Simulation summary

Within r²SCAN, Ni3Tc (Pm-3m, #221) (remark: doubtful) is found to have an energy of mixing from Tc and Ni in the Fm-3m structure of 92.73 meV/atom.